According to r2SCAN+D3(BJ), a 2D form of indium monosulfide (InS) has an ionization energy of 6.7 eV. At the LAK level, a sheet of GeS shows an ionization energy of 5.0 eV. At the DFT (r2SCAN) level, a 2D form of Cd2SSe (remark: doubtful) shows an ionization energy of 5.2 eV. According to HSE06@PBE, a sheet of BiSbSe2Te (+1.5% biaxial strain in its plane) has an ionization energy of 5.9 eV. At the DFT-PBEsol level, a 2D form of Al2S2Se shows an ionization energy of 4.1 eV. At the DFT (r2SCAN) level, a 2D form of YGe2SbS5 (remark: doubtful) shows an ionization energy of 5.6 eV. According to hybrid DFT (HSE06), a 2D form of nickel chloride (NiCl2) (biaxial strain ε∥ = +2.4%) has an ionization energy of 8.1 eV. According to HSEsol, a 2D form of HfSnS2Se2 (+1.5% uniaxial strain along the shortest lattice vector, other dimensions fixed) (remark: doubtful) has an ionization energy of 6.5 eV. At the PBE0@PBE level, a 2D form of WSSe (uniaxial strain εyy = +1%, y in-plane and ⊥ shortest lattice vector) shows an ionization energy of 5.9 eV. According to DFT (r2SCAN), a 2D form of arsenic telluride (As2Te3) (biaxial strain ε∥ = +2.4%) has an ionization energy of 5.0 eV. At the HSE06@PBE level, a 2D form of HfSSe (uniaxially strained by +0.8% along a shortest lattice vector) shows an ionization energy of 6.1 eV. According to LAK, a 2D form of tungsten ditelluride (WTe2) has an ionization energy of 4.7 eV. According to revPBE+D3(BJ), a 2D form of indium monoselenide (InSe) has an ionization energy of 5.4 eV. At the DFT (r2SCAN) level, a 2D form of Mo2S3Te (biaxial strain ε∥ = +3%) shows an ionization energy of 5.5 eV. According to rSCAN, a 2D form of Ga2Te2ClI (biaxial strain ε∥ = +1.5%) (remark: doubtful) has an ionization energy of 6.4 eV. At the HSE06@PBE level, a sheet of GeI2 shows an ionization energy of 6.1 eV.